First-principles data

α-cristobalite SiO2(101) with 4.9 single silanols per nm², reaction O-Al(NMe2)2* + H2O → O-Al(NMe2)(OH)* + HNMe2 (co-reactant's ligand exchange; following O-H* + Al(NMe2)3 → O-Al(NMe2)2* + HNMe2; the grafted Al is bonded to one O and one OH of the surface), 1.63 nm² cell by r2SCAN+rVV10 (remark: includes a rearrangement of the surface) => zero-point correction to the adsorption energy before reaction 0.09 eV